Sn2PbSiO8 (Cmmm)
functional: r2SCAN
formation energy: -1.84 eV per atom

BaInIrZn (R3m, rhombohedral)
functional: MS-B86bl
theoretical energy gap: 0.00 eV

ordered Zr0.5Ti0.5Si (Pmn21, orthorhombic)
functional: rMS-RPBEl
remark: doubtful: it includes the strain energy of another functional's geometry
formation energy: -0.82 eV per atom

ordered Mg0.4Cd0.6Se0.4Te0.6 (Imm2, orthorhombic)
functional: PBEsol
electron band mass: 0.11 m₀